With DFT (LDA), we obtain for SnGeSi2O8 (C2, monoclinic) (+1.2% biaxial strain parallel to (100)) (remark: doubtful: it relaxed to a cell whose proportions differ from the given one's by over 8%) a conduction-band effective mass of 0.53 m_e.
Calculations on 1T-PtSe2 (P-3m1, trigonal) (under uniaxial strain of -3% in the [1-100] direction) with PBE+D3(BJ) (remark: without LO-TO splitting) yield a highest phonon wavenumber at q = 0 (without LO–TO splitting) of 221 cm⁻¹.
With SevenNet-l3i5 (machine-learned potential), we obtain for MnCrSTe (P3m1, trigonal) a Voigt–Reuss–Hill shear modulus of 29.78 GPa, a polycrystalline Young's modulus (Hill) of 77.26 GPa, a stiffness matrix element C11 of 90.90 GPa, a stiffness matrix element C12 of 47.51 GPa, a stiffness matrix element C13 of 35.58 GPa and a stiffness matrix element C33 of 163.4 GPa.
Calculations on PdF2 (P42/mnm, tetragonal) (with the lattice vectors of CoF2) with DFT-PBEsol yield a mean NN distance of 1.963 Å and a ⟨d⟩ from the Pd site to its 6 NNs of 2.025 Å.
With DFT-PBE, we obtain for fluorite-type NiSi2 an E_f of -0.3 eV/atom. As measured, it has a formation enthalpy of -86.5 kJ/mol (298 K).
With PBE+D3(BJ), we obtain for SrBaO20 (P422, tetragonal) (under uniaxial strain of -2% in the [110] direction) a DOS within ~0.4 eV of EF of 0.583 states/eV per atom, an E_strained − E_unstrained of 0.750 meV atom⁻¹ and an applied uniaxial stress (σ > 0 for tension) of -0.714 GPa.
With MACE-MPA-0 (machine-learned potential), we obtain for Hf2SnBaO6 (P4/mmm, tetragonal) a softest optical mode frequency at q = 0 (negative if unstable) of -130.6 cm⁻¹.
Calculations on LaBe2N2Cl (P-6m2, hexagonal) with PET-MAD-S 1.6+D3(BJ) (machine-learned potential) yield an average volume per atom of 13 A^3/atom.
Calculations on PbCdPt2Ce2 (Cm, monoclinic) with DFT-PBE yield a calculated band gap of 0.0 eV.
With TPSS, we obtain for Cd4SeTe3 (R3m) a hole effective mass mh* harmonically averaged over directions of 0.181 m_e.
Calculations on gamma-CuI with GW (G0W0 from PBE) yield a calculated band gap of 1.9 eV. When it is measured, the band gap is 2.95 eV (sphalerite, 298 K, direct).
With EAM (force field), we obtain for Pd2Fe3 (R-3m) a Voigt–Reuss–Hill shear modulus of 49.55 GPa, a polycrystalline Young's modulus (Hill) of 134.3 GPa, a stiffness matrix element C11 of 250.3 GPa, a stiffness matrix element C12 of 122.5 GPa, a stiffness matrix element C13 of 97.59 GPa and a stiffness matrix element C33 of 258.6 GPa.
With vdW-DF-cx, we obtain for berndtite (SnS2) (P-3m1, trigonal) (sheared by +1.8% between the [1-100] and [0001] axes) an E_strained − E_unstrained of 0.323 meV atom⁻¹ and a shear stress σs of 0.251 GPa.
With DFT-PBEsol, we obtain for CuCo3 (P4/mmm) a calculated band gap of 0.0 eV.
Calculations on ZrHf4N5 (I4/m, tetragonal) (-1.6% biaxial strain parallel to (001)) with PET-OMAD-S (machine-learned potential) yield an E_strained − E_unstrained of 12.49 meV atom⁻¹ and a mean in-plane normal stress in the tension-positive convention of -11.19 GPa.
With DFT (LDA), we obtain for beta-tin-type InSb (I-4m2, tetragonal) (+1% biaxial strain in (001), no Poisson relaxation) a calculated band gap of 0.0 eV. Measurements on unstrained InSb (F-43m) find a band gap of 0.17 eV (298 K).